Task: estimate the DFT-PBEsol result for PrAuBi2 [P4/nmm].
Answer: f → unoccupied band transition energy within Hubbard-I 4.3 eV

Task: estimate the DFT-PBEsol result for Sm3CBi [Cmcm].
Answer: f → unoccupied band transition energy within Hubbard-I 5.1 eV